DFT results

Task: estimate the r²SCAN result for an O atom (bonded to 2 In and 2 Zn; 3.76 Å from the defect) at an O vacancy (charge 0; the missing O was bonded to 1 In, 1 Ga and 1 Zn; nearest metals Ga at 1.8 Å, In at 2.1 Å, Zn at 2.4 Å, Ga at 2.8 Å and Ga at 3.2 Å) in amorphous InGaZnO₄ (a-InGaZnO₄) (remark: such values missed their lab check; a learned potential made the glass; it may ionize in a larger cell).
Answer: quadrupole coupling C_Q of ¹⁷O -1.80 MHz and field-gradient asymmetry η 0.88